Calculated properties

Within HSE, BaFeO$_3$ (Pm$\bar{3}$m) (-0.75% (001) biaxial strain) is found to have a lowest optical phonon at the zone centre (negative if imaginary) of 110.9 cm⁻¹.